Computed values

wurtzite GaN, Au replacing Ga, defect charge -2, concentration 1e20 cm⁻³, carrier-phonon scattering not included / PBEsol (partly with r2SCAN force constants) + T-matrix and Boltzmann transport (remark: the same calculation in r2SCAN missed its lab check on dopants that give free carriers; from a small supercell, whose images affect the defect strongly; rough, as an atom is too loosely held to be harmonic) / average defect scattering rate of 1 THz phonons from mass contrast alone: 0.19 ns⁻¹ / average defect scattering rate of 1.5 THz phonons from mass contrast alone: 1.2 ns⁻¹ / average defect scattering rate of 2 THz phonons from mass contrast alone: 5.9 ns⁻¹ / average defect scattering rate of 3 THz phonons from mass contrast alone: 130 ns⁻¹ / average defect scattering rate of 4 THz phonons from mass contrast alone: 59 ns⁻¹ / average defect scattering rate of 6 THz phonons from mass contrast alone: 32 ns⁻¹
4H-SiC, Ta replacing C, 4H phase, k site of the C sublattice, net charge +3, off-center relaxation of Ta to a vacancy–interstitial-type geometry, N$_{def}$ = 1 x 10^20 cm^-3, no phonon scattering by free electrons or holes / HSE06 (partly with r2SCAN force constants) + T-matrix and Boltzmann transport (remark: the same calculation in r2SCAN missed its lab check on dopants that give free carriers; from a small supercell, whose images affect the defect strongly) / average defect scattering rate of 2 THz phonons from mass contrast alone: 4.1 ns⁻¹ / average defect scattering rate of 3 THz phonons from mass contrast alone: 49 ns⁻¹ / average defect scattering rate of 4 THz phonons from mass contrast alone: 660 ns⁻¹ / average defect scattering rate of 6 THz phonons from mass contrast alone: 150 ns⁻¹ / average defect scattering rate of 8 THz phonons from mass contrast alone: 64 ns⁻¹ / average defect scattering rate of 12 THz phonons from mass contrast alone: 80 ns⁻¹
C (Fd-3m), Re on C's site, charge +1, 2 unpaired electrons, no free-carrier scattering, 1e20 defects/cm³ / r2SCAN + T-matrix and Boltzmann transport (remark: this method missed its lab check on dopants that give free carriers; leaves out scattering by the defect's spin or reorientation) / average defect scattering rate of 4 THz phonons from mass contrast alone: 28 ns⁻¹ / average defect scattering rate of 6 THz phonons from mass contrast alone: 1500 ns⁻¹ / average defect scattering rate of 8 THz phonons from mass contrast alone: 230 ns⁻¹ / average defect scattering rate of 12 THz phonons from mass contrast alone: 75 ns⁻¹ / average defect scattering rate of 16 THz phonons from mass contrast alone: 54 ns⁻¹ / average defect scattering rate of 24 THz phonons from mass contrast alone: 76 ns⁻¹
zinc blende InAs (F$\bar{4}$3m, #216), Ni replacing In, neutral charge state, spin moment 3 μ$_B$, defect density 1×10²⁰ cm⁻³ / r2SCAN + T-matrix and Boltzmann transport (remark: this method missed its lab check; leaves out scattering by the defect's spin or reorientation; the change in the bonds probably reaches beyond the atoms calculated; the host's gap nearly or wholly closes in this functional) / average defect scattering rate of 0.5 THz phonons from mass contrast alone: 0.015 ns⁻¹ / average defect scattering rate of 1 THz phonons from mass contrast alone: 0.35 ns⁻¹ / average defect scattering rate of 1.5 THz phonons from mass contrast alone: 4.9 ns⁻¹ / average defect scattering rate of 2 THz phonons from mass contrast alone: 18 ns⁻¹
AlSb (F$\bar{4}$3m, #216), C replacing Al, defect charge -1, concentration 1e20 cm⁻³, carrier-phonon scattering not included / PBEsol (partly with r2SCAN force constants) + T-matrix and Boltzmann transport (remark: the same calculation in r2SCAN missed its lab check on dopants that give free carriers; from a small supercell, whose images affect the defect strongly) / average defect scattering rate of 0.5 THz phonons from mass contrast alone: 0.0013 ns⁻¹ / average defect scattering rate of 1 THz phonons from mass contrast alone: 0.026 ns⁻¹ / average defect scattering rate of 1.5 THz phonons from mass contrast alone: 0.35 ns⁻¹ / average defect scattering rate of 2 THz phonons from mass contrast alone: 1.5 ns⁻¹ / average defect scattering rate of 3 THz phonons from mass contrast alone: 0.80 ns⁻¹
beta-Ga2O3 (C2/m), Pd on Ga's site, octahedral Ga site, charge +1, no free-carrier scattering, 1e20 defects/cm³ / r2SCAN + T-matrix and Boltzmann transport (remark: this method missed its lab check on dopants that give free carriers) / average defect scattering rate of 1.5 THz phonons from mass contrast alone: 0.14 ns⁻¹ / average defect scattering rate of 2 THz phonons from mass contrast alone: 0.57 ns⁻¹ / average defect scattering rate of 3 THz phonons from mass contrast alone: 4.4 ns⁻¹ / average defect scattering rate of 4 THz phonons from mass contrast alone: 17 ns⁻¹ / average defect scattering rate of 6 THz phonons from mass contrast alone: 11 ns⁻¹
zinc blende ZnSe, As replacing Zn, defect charge +1, concentration 1e20 cm⁻³, carrier-phonon scattering not included / PBEsol (partly with r2SCAN force constants) + T-matrix and Boltzmann transport (remark: the same calculation in r2SCAN missed its lab check on dopants that give free carriers; from a small supercell, whose images affect the defect strongly) / average defect scattering rate of 0.5 THz phonons from mass contrast alone: 0.00044 ns⁻¹ / average defect scattering rate of 1 THz phonons from mass contrast alone: 0.011 ns⁻¹ / average defect scattering rate of 1.5 THz phonons from mass contrast alone: 0.16 ns⁻¹ / average defect scattering rate of 2 THz phonons from mass contrast alone: 0.97 ns⁻¹ / average defect scattering rate of 3 THz phonons from mass contrast alone: 0.57 ns⁻¹
GaInZnO$_4$ (R3m, #160), Mn replacing Ga, ordered configuration, charge state 0, spin S = 4/2, n$_{def}$ = 1 × 10²⁰ cm⁻³ / HSE06 (partly with r2SCAN force constants) + T-matrix and Boltzmann transport (remark: the same calculation in r2SCAN missed its lab check; leaves out scattering by the defect's spin or reorientation; the real, disordered material conducts heat much less well) / average defect scattering rate of 0.5 THz phonons from mass contrast alone: 0.00025 ns⁻¹ / average defect scattering rate of 1 THz phonons from mass contrast alone: 0.0039 ns⁻¹ / average defect scattering rate of 1.5 THz phonons from mass contrast alone: 0.022 ns⁻¹ / average defect scattering rate of 2 THz phonons from mass contrast alone: 0.058 ns⁻¹ / average defect scattering rate of 3 THz phonons from mass contrast alone: 0.090 ns⁻¹ / average defect scattering rate of 4 THz phonons from mass contrast alone: 0.58 ns⁻¹